With HSE06, we obtain for Os on In's site in bixbyite In2O3 in Ia-3 (charge +1, spin 1, on the In site with 6 O at a mean 2.18 Å, about Ci symmetry, nucleus: In with 6 O at 2.12 to 2.22 Å, 3.83 Å from the atom with the most spin, mean of 4 alike) (remark: rough, as it's sensitive to the k-mesh; the isotropic part lacks core polarization) a principal ¹¹⁵In hyperfine coupling constant of smallest magnitude of 6.05 MHz, a ¹¹⁵In A-tensor principal component (middle in magnitude) of 6.24 MHz and a largest-magnitude principal value of the ¹¹⁵In hyperfine tensor of 7.74 MHz.